Calculated properties

D022-Ga$_3$Ti (100) surface, film 7.5 angstroms in thickness / SevenNet-l3i5 (machine-learned potential) / surface formation energy 1.22 J m⁻²
TiSi (010) surface (space group Cmmm), film 6.3 angstroms in thickness / DFT (PBE) / surface formation energy 1.11 J m⁻²
Nb$_2$S$_5$ (100) surface (space group C2), film 15.6 angstroms in thickness / DFT (PBE) / surface formation energy 0.12 J m⁻²
Hg4ZnSeTe4 (space group R3m), (11-20) surface, 9.0 Å film / DFT-LDA (remark: doubtful: it includes the strain energy of another functional's geometry) / surface formation energy 0.25 J m⁻²
TiNbCN (space group P4/mmm), (110) surface, 4.4 Å film / PET-MAD-S 1.6 (machine-learned potential) / surface formation energy 1.60 J m⁻²
LaLi$_3$CSe (11$\bar{2}$0) surface (space group P3m1), film 4.0 angstroms in thickness / SevenNet-0 (machine-learned potential) / surface formation energy 0.38 J m⁻²
GaInO$_3$ (0001) surface (space group R$\bar{3}$), film 14.3 angstroms in thickness / DFT (PBE) / surface formation energy 1.01 J m⁻²
NbTa$_2$N$_3$ (10$\bar{1}$0) surface (space group P$\bar{6}$2m), film 13.5 angstroms in thickness / optB88-vdW (remark: doubtful: it includes the strain energy of another functional's geometry) / surface formation energy 3.54 J m⁻²
ordered PbS$_{0.5}$Se$_{0.5}$ (110) surface (space group P4/mmm), film 6.0 angstroms in thickness / PW91 (remark: doubtful: it includes the strain energy of another functional's geometry) / surface formation energy 0.12 J m⁻²
Al (311) surface (space group Fm$\bar{3}$m), film 10.9 angstroms in thickness / r2SCAN+D3(BJ) (remark: doubtful: it includes the strain energy of another functional's geometry) / surface formation energy 1.36 J m⁻²; vs observed: Al (fcc, Fm-3m): mean surface energy 1.14 J/m²
Sn$_8$AuPd (010) surface (space group C222), film 17.6 angstroms in thickness / DFT (PBEsol) (remark: doubtful: it includes the strain energy of another functional's geometry) / surface formation energy 0.42 J m⁻²
RuOsB$_4$ (110) surface (space group Pmm2), film 7.3 angstroms in thickness / vdW-DF (remark: doubtful: it includes the strain energy of another functional's geometry) / surface formation energy 2.04 J m⁻²
GaB$_2$N$_3$ (100) surface (space group Imm2), film 5.4 angstroms in thickness / rSCAN (remark: doubtful: it includes the strain energy of another functional's geometry) / surface formation energy 1.66 J m⁻²
α-Ti (0001) surface, film 18.3 angstroms in thickness / MS2 (remark: doubtful: it includes the strain energy of another functional's geometry) / surface formation energy 2.28 J m⁻²; vs observed: Ti (P63/mmc): mean surface energy 1.7 J/m²
GeSiO4 (space group P21/c), (001) surface, 4.7 Å film / SevenNet-l3i5 (machine-learned potential) / surface formation energy 0.73 J m⁻²
Na2TaNbO6 (space group R-3), (11-20) surface, 11.0 Å film / MACE-MPA-0 (machine-learned potential) / surface formation energy 0.87 J m⁻²